Calculated properties

Task: estimate the DFT-r2SCAN result for Mg6Ni16P7 (Fm-3m, No. 225).
Answer: K0 173 GPa